Compound & Symmetry & Theory & Longitudinal speed of sound in a polycrystal [km/s] & Transverse speed of sound in a polycrystal [km/s] & Elastic Debye temperature [K] \\
\hline
PbSnSr6NF & F-43m & PBEsol & 3.938 & 2.455 & 266.0 \\